the elementary step CH2CHCO* + O* → CHCHCO* + OH* on Rh(111) was studied in harmonic transition-state theory on optB88-vdW//rev-vdW-DF2 (remark: the same calculation in rev-vdW-DF2 missed its lab check on barriers), where its log10 of the forward rate constant in s⁻¹ at 200 °C, per site at unit coverages equals -1.2, its log10 of the forward rate constant in s⁻¹ at 300 °C, per site at unit coverages equals 1.4, its log10 of the forward rate constant in s⁻¹ at 400 °C, per site at unit coverages equals 3.2 and its log10 of the backward rate constant in site⁻¹ s⁻¹ at 300 °C and unit coverages equals 3.7.
Within harmonic transition-state theory on optB88-vdW//rev-vdW-DF2, the elementary step SiHCl* + * → SiCl* + H* on tetragonal MoSi2(112) with Si termination (remark: the same calculation in rev-vdW-DF2 missed its lab check on barriers; the barrier may be too low, as DFT didn't follow the whole path) is found to have a lg(k_fwd/s⁻¹) at 200 °C of 6.3, a lg(k_fwd/s⁻¹) at 300 °C of 7.5 and a lg(k_fwd/s⁻¹) at 400 °C of 8.3.
the reaction CH2C(O)CHC(C)O* + O* → CH2C(O)CC(C)O* + OH* on Mo(321) was studied in harmonic transition-state theory on RPBE//rev-vdW-DF2, where its log10 of the forward rate constant in s⁻¹ at 200 °C, per site at unit coverages equals -4.2, its log10 of the forward rate constant in s⁻¹ at 300 °C, per site at unit coverages equals -1.1, its log10 of the forward rate constant in s⁻¹ at 400 °C, per site at unit coverages equals 1.0 and its log10 of the backward rate constant in site⁻¹ s⁻¹ at 300 °C and unit coverages equals 5.1.
the reaction Ru(CH2CHCHCH)(PhEt)* → Ru(PhEt)* + CH2CHCHCH* on Ru(0001) (PhEt: ethylbenzene) was studied in harmonic transition-state theory on r²SCAN+rVV10//rev-vdW-DF2 (remark: the same calculation in rev-vdW-DF2 missed its lab check on barriers), where its lg(k_fwd/s⁻¹) at 200 °C equals 11.3, its lg(k_fwd/s⁻¹) at 300 °C equals 11.6, its lg(k_fwd/s⁻¹) at 400 °C equals 11.8 and its log10 of the backward rate constant in site⁻¹ s⁻¹ at 300 °C and unit coverages equals 7.7.
*CHCOH → *CCOH + *H over Ir(211) was studied in harmonic transition-state theory on RPBE//rev-vdW-DF2, where its lg(k_fwd/s⁻¹) at 200 °C equals 8.5, its lg(k_fwd/s⁻¹) at 300 °C equals 9.4, its lg(k_fwd/s⁻¹) at 400 °C equals 10.0, its log10 of the backward rate constant in site⁻¹ s⁻¹ at 300 °C and unit coverages equals 5.7 and its log₁₀ of the surface reaction probability per collision from the gas phase at 300 °C equals 0.0.
the reaction CH3CO* → CH3* + CO* on W(110) was studied in harmonic transition-state theory on r²SCAN+rVV10//rev-vdW-DF2 (remark: the same calculation in rev-vdW-DF2 missed its lab check on barriers), where its lg(k_fwd/s⁻¹) at 200 °C equals -2.1, its lg(k_fwd/s⁻¹) at 300 °C equals 0.6, its lg(k_fwd/s⁻¹) at 400 °C equals 2.5 and its log10 of the backward rate constant in site⁻¹ s⁻¹ at 300 °C and unit coverages equals -1.4.
Within harmonic transition-state theory on r²SCAN+rVV10//rev-vdW-DF2, H loss from CH3OH* to give CH3O* and H* on Si-terminated C49-TiSi2(021) (a axis shortest, b axis longest) (remark: the same calculation in rev-vdW-DF2 missed its lab check on barriers) is found to have a lg(k_fwd/s⁻¹) at 200 °C of 9.9, a lg(k_fwd/s⁻¹) at 300 °C of 10.2, a lg(k_fwd/s⁻¹) at 400 °C of 10.5, a log10 of the backward rate constant in site⁻¹ s⁻¹ at 300 °C and unit coverages of -4.1 and a log₁₀ of the surface reaction probability per collision from the gas phase at 300 °C of -1.1.